Formula  Space group  Case  Theory  Remark  Result
Y₂CrMoCSi₂  Cm  -  PBEsol  -  near-Fermi-level density of states (DOS, window half-width ≈ 0.4 eV) 0.412 states/eV per atom
WPt6In  P4/mmm  neutral W-on-In antisite, 32-atom cell  HSE06  -  near-Fermi-level density of states (DOS, window half-width ≈ 0.4 eV) 0.633 states/eV per atom
La3BiO  R-3m  F substituting for O, 1 in 7  HSE06  -  near-Fermi-level density of states (DOS, window half-width ≈ 0.4 eV) 0.889 states/eV per atom
Sc₅CN₄  I4/m  -  rev-vdW-DF2  -  near-Fermi-level density of states (DOS, window half-width ≈ 0.4 eV) 0.295 states/eV per atom
Pt₁₀PbGeP₂  I4/mmm  -  HSEsol  -  near-Fermi-level density of states (DOS, window half-width ≈ 0.4 eV) 0.285 states/eV per atom
CoIrIn4  I422  -  mBEEF  -  near-Fermi-level density of states (DOS, window half-width ≈ 0.4 eV) 0.500 states/eV per atom
Au3Cu2Zn3  P-62m  Pd substituting for Au, 1 in 9  rev-vdW-DF2  -  near-Fermi-level density of states (DOS, window half-width ≈ 0.4 eV) 0.312 states/eV per atom
HfMn₄P₂  P4₂/mnm  -  PBEsol  -  near-Fermi-level density of states (DOS, window half-width ≈ 0.4 eV) 0.917 states/eV per atom; G_Hill 118.6 GPa; isotropic Young's modulus in the Voigt–Reuss–Hill (VRH) scheme 309.4 GPa; elastic stiffness coefficient c11 365.8 GPa; elastic stiffness coefficient c12 218.4 GPa; elastic stiffness coefficient c13 187.1 GPa
Ba₆Ag₅Ga  C2/m  neutral point defect V_Ba (14-fold site), 24 atoms/cell  r2SCAN+SOC  doubtful: the cell, or its vacuum, may be too small for this result  near-Fermi-level density of states (DOS, window half-width ≈ 0.4 eV) 0.717 states/eV per atom
W₂TiMoS₈  Pmm2  point defect O_S (next to 2 Mo and 1 W), 1-in-32 replacement  rVV10  -  near-Fermi-level density of states (DOS, window half-width ≈ 0.4 eV) 0.298 states/eV per atom
CaLa₃Ti₄O₁₂  Pm  neutral point defect V_O (site 1 of 8), 40 atoms/cell  PBEsol  -  near-Fermi-level density of states (DOS, window half-width ≈ 0.4 eV) 0.400 states/eV per atom
Ni₃ZnSi₂  P6/mmm  -  optB88-vdW  -  near-Fermi-level density of states (DOS, window half-width ≈ 0.4 eV) 0.417 states/eV per atom
Ba₄Ca₃Mg  P4/mmm  -  HSE06  -  near-Fermi-level density of states (DOS, window half-width ≈ 0.4 eV) 1.119 states/eV per atom
LaAuCu₄  F-43m  -  HSE06  -  near-Fermi-level density of states (DOS, window half-width ≈ 0.4 eV) 0.382 states/eV per atom
LaAuGa5  P4/mmm  neutral Au vacancy, 28-atom cell  mBEEF  -  near-Fermi-level density of states (DOS, window half-width ≈ 0.4 eV) 0.421 states/eV per atom
HfZrAsP  R3m  -  PBEsol  -  near-Fermi-level density of states (DOS, window half-width ≈ 0.4 eV) 0.207 states/eV per atom